Computed values

| compound | symmetry | case | theory | remark | result |
|---|---|---|---|---|---|
| GeSi<sub>5</sub>N<sub>8</sub> | Pm | neutral N vacancy (V<sub>N</sub>) (site 8 of 8), 28 atoms/cell | PBE+D3(BJ) | doubtful | net spin moment of the cell 0.000 μB; largest spin moment on one atom 0.000 μB |
| Zn<sub>3</sub>SiGe<sub>2</sub>N<sub>6</sub> | C2/m | neutral Zn vacancy (V<sub>Zn</sub>) (site 2 of 2), 36 atoms/cell | LDA | doubtful | net spin moment of the cell 0.000 μB |
| SnSi5C6 | P3m1 | neutral Si vacancy (site 1 of 5), 48-atom cell | GGA-PBEsol | - | net spin moment of the cell 0.089 μB; largest spin moment on one atom 0.093 μB |
| zinc orthosilicate phase II | - | neutral H interstitial defect (H<sub>i</sub>), 28 atoms/cell | LDA | doubtful | net spin moment of the cell 0.001 μB; largest spin moment on one atom 0.000 μB |
| baddeleyite titania | - | substitutional Nb on the Ti site (Nb<sub>Ti</sub>), Nb doping level: 25% | GGA-PBE | - | net spin moment of the cell 0.993 μB; largest spin moment on one atom 0.267 μB |
| aluminium niobate (AlNbO<sub>4</sub>) | Pnc2 | neutral Nb-on-Al antisite (Nb<sub>Al</sub>), 48 atoms/cell | r²SCAN | - | net spin moment of the cell 2 μB; largest spin moment on one atom 0.446 μB |
| monoclinic hafnium dioxide | P2<sub>1</sub>/c | substitutional Nb on the Hf site (Nb<sub>Hf</sub>), Nb doping level: 25% | r2SCAN+rVV10 | - | net spin moment of the cell 1 μB; largest spin moment on one atom 0.822 μB |
| rh-indium sesquioxide | - | substitutional Cd on the In site (Cd<sub>In</sub>), Cd doping level: 12.5% | PBEsol+D3 | - | net spin moment of the cell 1 μB; largest spin moment on one atom 0.160 μB |